Simulation summary

rhombohedral ordered Hg0.2Cd0.8Se in R3m, No. 160 was studied in AMSET without the carriers' screening of phonons (r2SCAN's bands fitted to HSE06's, with spin-orbit coupling), where its electron mobility at room temperature (AMSET) equals 559 cm2/V·s, its maximum n-type power factor at room temperature (AMSET) equals 2.7 μW/(cm K²), its n-type Seebeck coefficient S (10¹⁹ cm⁻³, 300 K, AMSET) equals -67 uV/K, its peak n-type ZT at room temperature with an assumed lattice thermal conductivity equals 0.07, its second-best-axis μn at room temperature computed with AMSET equals 598 cm2/V·s and its Fröhlich scattering rate for electrons in the pristine material at room temperature equals 31.8 per ps.

Within r2SCAN+rVV10, CuGa2AsS2 in I-4m2 is found to have a magnetic moment of 0.00 μB/atom.

wolframite-type scandium tantalate was studied in derived from AMSET without the carriers' screening of phonons (r2SCAN's bands fitted to HSE06's, with spin-orbit coupling), and from the phonons' Boltzmann equation (r2SCAN), where its ZT_max (p-type, T = 600 K, κph scaled from 300 K) equals 0.057.

Within r2SCAN meta-GGA, Tm2Au2Sn in P42/mnm is found to have an intermediate-to-maximum principal plasma frequency ratio of 0.70, a fraction of incident solar radiation absorbed by a flat surface of 37 %, a visible light transmission (VLT) at 10 nm film thickness of 19 %, a −ε1/ε2 at 633 nm of 0.00, an optical reflectance for 633 nm light of 59 % and an absolute reflectance anisotropy between polarizations at 633 nm of 11 points.